{"compound": "Sr2MnO2Cl2", "space_group": "I4/mmm", "method": "SevenNet-l3i5 (machine-learned potential)", "elastic stiffness coefficient c44 [GPa]": 18.13, "isotropic Poisson ratio (VRH)": 0.296, "longitudinal wave speed cL in a polycrystal [km/s]": 4.873, "aggregate shear-wave velocity VS [km/s]": 2.625, "Debye temperature derived from elastic moduli [K]": 325.1}